## beta-InSe [P63/mmc]
PBEsol, with HSE06's band energies results
electron weighted mobility μw (mobility × DOS mass^(3/2)): 49 cm2/V·s
μe ∥ c in a uniaxial crystal: 1600 cm2/V·s

## calcite LuBO3 [R-3c]
PBEsol, with HSE06's band energies results
electron weighted mobility μw (mobility × DOS mass^(3/2)): 18 cm2/V·s
μe ∥ c in a uniaxial crystal: 54 cm2/V·s

## Cd3BeS4 [I-42m]
PBEsol, with HSE06's band energies results
electron weighted mobility μw (mobility × DOS mass^(3/2)): 31 cm2/V·s
μe ∥ c in a uniaxial crystal: 300 cm2/V·s

## BaCdPF [P4/nmm]
PBEsol, with HSE06's band energies results
electron weighted mobility μw (mobility × DOS mass^(3/2)): 22 cm2/V·s
μe ∥ c in a uniaxial crystal: 26 cm2/V·s

## tetragonal BeAl2SiN4 [I-42m]
PBEsol, with HSE06's band energies results
electron weighted mobility μw (mobility × DOS mass^(3/2)): 190 cm2/V·s
μe ∥ c in a uniaxial crystal: 640 cm2/V·s

## chalcopyrite ZnSiAs2 [I-42d]
PBEsol, with HSE06's band energies results
electron weighted mobility μw (mobility × DOS mass^(3/2)): 190 cm2/V·s
μe along c: 270 cm2/V·s

## CdI2-type SnSe2
PBEsol, with HSE06's band energies results
electron weighted mobility μw (mobility × DOS mass^(3/2)): 130 cm2/V·s
μe ∥ c in a uniaxial crystal: 75 cm2/V·s

## rhombohedral WS2 [R3m]
PBEsol, with HSE06's band energies results
electron weighted mobility μw (mobility × DOS mass^(3/2)): 1400 cm2/V·s
hole weighted mobility μw (mobility × DOS mass^(3/2)): 320 cm2/V·s
basal-plane hole mobility (tetragonal, trigonal or hexagonal crystal): 1000 cm2/V·s
μe ∥ c in a uniaxial crystal: 1600 cm2/V·s
ambipolar charge-carrier mobility (μ_amb): 1026 cm2/V·s

## tetragonal LaZnPO [P4/nmm]
PBEsol, with HSE06's band energies results
electron weighted mobility μw (mobility × DOS mass^(3/2)): 32 cm2/V·s
μe ∥ c in a uniaxial crystal: 65 cm2/V·s

## chalcopyrite-type LiPN2
PBEsol, with HSE06's band energies results
electron weighted mobility μw (mobility × DOS mass^(3/2)): 90 cm2/V·s
hole weighted mobility μw (mobility × DOS mass^(3/2)): 300 cm2/V·s
basal-plane hole mobility (tetragonal, trigonal or hexagonal crystal): 50 cm2/V·s
μe ∥ c in a uniaxial crystal: 320 cm2/V·s
ambipolar charge-carrier mobility (μ_amb): 89 cm2/V·s

## chalcopyrite CdSiP2
PBEsol, with HSE06's band energies results
electron weighted mobility μw (mobility × DOS mass^(3/2)): 110 cm2/V·s
μe ∥ c in a uniaxial crystal: 360 cm2/V·s

## ZnAl2GeN4 [I-42m]
PBEsol, with HSE06's band energies results
electron weighted mobility μw (mobility × DOS mass^(3/2)): 150 cm2/V·s
hole weighted mobility μw (mobility × DOS mass^(3/2)): 280 cm2/V·s
basal-plane hole mobility (tetragonal, trigonal or hexagonal crystal): 56 cm2/V·s
μe ∥ c in a uniaxial crystal: 780 cm2/V·s
ambipolar charge-carrier mobility (μ_amb): 98.4 cm2/V·s